Crystal & Symmetry & System & Theory & Remark & Result \\
\hline
TiPd2Zn & I4/mmm & - & revTPSS & - & D(E) averaged from about 0.2 eV below to about 0.2 eV above EF 0.659 states/eV per atom; avg. Fermi velocity vF 1.731 10⁵ m/s \\
CaPbTe2 & R-3m & - & PET-OMAD-S (machine-learned potential) & - & Voigt–Reuss–Hill shear modulus 21.34 GPa; VRH-averaged elastic modulus E 53.19 GPa; elastic stiffness constant C11 62.07 GPa; elastic stiffness constant C12 17.32 GPa; elastic stiffness constant C13 25.95 GPa; elastic stiffness constant C33 51.48 GPa \\
RbLi2SbBr6 & R-3 & -0.8% biaxial strain in the (0001) plane & GGA-PBEsol & - & total energy per atom referenced to zero strain 0.454 meV per atom; mean in-plane stress (negative in compression) -0.276 GPa \\
KAuSe2O8 & P-1 & on the lattice of RbAuSe2O8 & HSE & - & theoretical Eg^dir 3.758 eV \\
ZnY2O4 & Fd-3m & - & GGA-PBEsol & - & mean atomic volume 14.0 Å³/atom \\
SrAgPdSi2 & I-4m2 & - & r²SCAN & - & intrinsic resistivity at 300 K 15.9 μΩ-cm \\
InB4N5 & Imm2 & at 4.5 GPa & r²SCAN & - & maximum first-shell In–neighbour separation r_max 2.051 Å; volume strain εV -1.427 % \\
Li3ReO4 & I-42m & - & LDA & - & ΔHf -2.00 eV atom⁻¹ \\
Mg3ZnSe2Te2 & C2 & - & r²SCAN & - & density 3.986 g/cm^3; nearest-neighbor distance averaged over all atoms 2.567 Å; a-axis length 13.62 Å; cell length b 6.138 Å; unit cell dimension c 6.130 Å; conventional unit-cell parameter β 116.3 degrees \\
B32 LiAl & - & - & rev-vdW-DF2 & - & mean atomic volume 16.1 Å³/atom \\
Ga2Al3As4Bi & R3m & - & r²SCAN & doubtful: two programs disagree under PBEsol & lattice thermal conductivity in the c direction at room temperature 8.267 W/m-K \\
MgCdZnTe3 & R3m & - & HISS & - & theoretical Eg^dir 2.289 eV \\
Ga4AlN4P & R3m & - & BLYP & - & D(E) averaged from about 0.2 eV below to about 0.2 eV above EF 0.063 states/eV per atom \\
Ge6SSeTe4 & P3m1 & - & rVV10 & without LO-TO splitting & highest Γ-point phonon frequency 215 cm-1 \\
MoVIr2 & P4/mmm & - & HSE & - & D(E) averaged from about 0.2 eV below to about 0.2 eV above EF 0.642 states/eV per atom; avg. Fermi velocity vF 6.002 10⁵ m/s \\
Zr2Au3 & P4/nmm & - & r²SCAN & - & theoretical bandgap energy 0.00 eV \\